According to HSE06, a (110) slab of monoclinic NdP5 (P21/m) (top layer NdP, then P, from the bulk band edges) (remark: 4f levels left out) has an ionization potential of 4.73 eV.
According to HSE06, trigonal BeS (P-3m1) has a calculated layer band gap of 4.83 eV.
According to r2SCAN with HSE06 band edges, nitrogen substituting for oxygen (NO) in tetragonal BaPr2Sc2O7 (P42/mnm) (on the 8j site with fractional coordinates 0.31, 0.31, 0.29) (remark: further charges may be stable; 4f levels left out) has a transition level above valence band (0/-1) of 2.15 eV and a transition level below conduction band (0/-1) of 3.02 eV.
According to r2SCAN with HSE06 band edges, a native fluorine interstitial (F_i) in monoclinic Na5Hf2F13 (C2/m) (remark: further charges may be stable) has a transition level above valence band (0/-1) of 3.52 eV and a transition level below conduction band (0/-1) of 5.51 eV.
According to r2SCAN+rVV10 with HSE06 band edges, Sb on Te's site in ScSb3Te6 (R-3m) (site 6c at 0 0 0.21) has a unpaired electrons (charge 0) of 1 and a unpaired electrons (charge -1) of 0.00.
At the r2SCAN with HSE06 band edges level, dysprosium substituting for calcium (DyCa) in tetragonal Ca2Mg2GeSi (P4mm) (under growth conditions most conducive to the defect, on the 1a site at (0, 0, 0)) shows a formation energy with Fermi level at valence band top (charge +1) of 0.32 eV and a formation energy with Fermi level at valence band top (charge 0) of 0.81 eV.
According to HSE06, the boron–vacancy complex (BGe–VGe) in zinc-blende SiGe (chemically ordered alloy) (remark: B_Ge–v_Ge(-1) can rearrange into a lower defect; v_Ge(-1) can rearrange into a lower defect) has a binding energy (positive if they attract) (Fermi level at mid-gap) of 0.01 eV.
According to r2SCAN with HSE06 band edges, silicon substituting for vanadium (Si_V) in monoclinic V2O5 (Cc) (Wyckoff site 4a, x = 0, y = 0.13, z = 0) has a unpaired electrons (charge +1) of 0.00, a unpaired electrons (charge 0) of 1 and a unpaired electrons (charge -1) of 0.00.